{"formula": "amorphous InGaZnO4", "case": "O atom (neighbours In at 2.11 Å (which has 5 O), In at 2.12 Å (5 O), In at 2.13 Å (5 O); 2.77 Å from the defect) at an O vacancy holding one H (charge +1; as H on metal; the missing O was bonded to 1 In, 1 Ga and 1 Zn; nearest metals Ga at 2.0 Å, Zn at 2.0 Å, In at 2.5 Å, Zn at 3.2 Å and In at 3.4 Å)", "xc": "HSE06 on r²SCAN geometries", "remark": "such values missed their lab check; a learned potential made the glass", "NQCC C_Q for ¹⁷O [MHz]": 6.20, "quadrupolar asymmetry parameter ηQ": 0.44}